DFT results

gas-phase formation of In(NH<sub>2</sub>)<sub>3</sub> and CH<sub>4</sub> from In(CH<sub>3</sub>)(NH<sub>2</sub>)<sub>2</sub> and NH<sub>3</sub> by protonolysis; ωB97M-V//ωB97X-D3(BJ); Eckart transmission coefficient for the highest-energy transition state at 100 °C: 9.7; Eckart transmission coefficient for the highest-energy transition state at 200 °C: 3.4; Eckart transmission coefficient for the highest-energy transition state at 300 °C: 2.2; Eckart transmission coefficient for the highest-energy transition state at 400 °C: 1.7
4H-SiC (space group P63mc), Al on Si's site next to vanadium (V, which isn't a vacancy) on Si's site, 4H polytype, charge -1, spin 1/2, on the hexagonal site of Si and the quasi-cubic site of Si, about Cs symmetry, nucleus: Si with 4 C at 1.85 to 1.90 Å, 3.11 Å from the atom with the most spin, mean of 2 alike; r2SCAN on HSE06 geometries; local spin population from Voronoi analysis: 0.010 electrons